A vanadium-on-In substitution in InNb3 (Pm-3n) (V doping level: 25%) was studied in r2SCAN meta-GGA, where its density of states within about 0.4 eV of the Fermi energy equals 1.019 states/eV per atom.

Within HSEsol, the Y_Ta defect in SnTa3 (Pm-3n) (1 in every 24 substituted) is found to have a density of states within about 0.4 eV of the Fermi energy of 0.718 states/eV per atom.

Within DFT (PBEsol), Ga substituting for Al (12-fold site) in Y2PdCuAl4 (Amm2) (1 in 16) is found to have a density of states within about 0.4 eV of the Fermi energy of 0.351 states/eV per atom.

Y8As4P3S (R-3m) was studied in optB88-vdW, where its density of states within about 0.4 eV of the Fermi energy equals 0.170 states/eV per atom.

The Au_Cu defect in In2CuCo (P4/mmm) (1 in every 8 substituted) was studied in r2SCAN meta-GGA, where its density of states within about 0.4 eV of the Fermi energy equals 0.366 states/eV per atom, its total spin moment ms of the cell equals 0.000 μ_B and its highest spin magnetic moment among all atomic sites equals 1.260 μ_B.

Within MS-B86bl, InAu3Zr4 (P4/mmm) is found to have a density of states within about 0.4 eV of the Fermi energy of 0.948 states/eV per atom.

Within r2SCAN meta-GGA, the neutral V_Cu defect in CuAu4 (C2/m) (cell size N_atoms = 30) is found to have a density of states within about 0.4 eV of the Fermi energy of 0.276 states/eV per atom.

A neutral Ni vacancy (site 1 of 4) in Zr2FeNi9 (P4/mmm) (48-atom cell) was studied in r2SCAN meta-GGA, where its density of states within about 0.4 eV of the Fermi energy equals 0.388 states/eV per atom, its spin polarisation of the electronic states near the Fermi level equals -41.03 %, its total spin moment ms of the cell equals 20.51 μ_B and its highest spin magnetic moment among all atomic sites equals 3.346 μ_B.

Mg substituting for W (12-fold site) in W (Pm-3n) (1 in 32) was studied in TPSS, where its density of states within about 0.4 eV of the Fermi energy equals 0.486 states/eV per atom.

TaV3Cu2 (Amm2) was studied in BEEF-vdW, where its density of states within about 0.4 eV of the Fermi energy equals 0.957 states/eV per atom and its ΔH_mix relative to V2Cu (Fmmm) and Ta2Cu (Fmmm) equals 25.78 meV atom⁻¹.

A neutral H interstitial in Zr3TiN4 (Cmmm) (32-atom cell) was studied in r2SCAN meta-GGA, where its density of states within about 0.4 eV of the Fermi energy equals 0.350 states/eV per atom.

Within MS-B86bl, a neutral La vacancy (14-fold site) in La5Pd2Au (I4/mcm) (32-atom cell) is found to have a density of states within about 0.4 eV of the Fermi energy of 1.129 states/eV per atom.

AlNiRuTi (F-43m) was studied in mBEEF, where its density of states within about 0.4 eV of the Fermi energy equals 0.658 states/eV per atom.

Within HISS, the Fe_Ir defect (5-fold site) in Ir5Ge7 (I4mm) (1 in every 15 substituted) is found to have a density of states within about 0.4 eV of the Fermi energy of 0.323 states/eV per atom.

Ge substituting for Ga (next to 3 As and 1 Te) in Ga5As3Te3 (Pmm2) (1 in 15) was studied in HSE06 hybrid DFT, where its density of states within about 0.4 eV of the Fermi energy equals 0.097 states/eV per atom.

Within HSE06 hybrid DFT, Co2Ni3Al5 (C2/m) is found to have a density of states within about 0.4 eV of the Fermi energy of 0.387 states/eV per atom.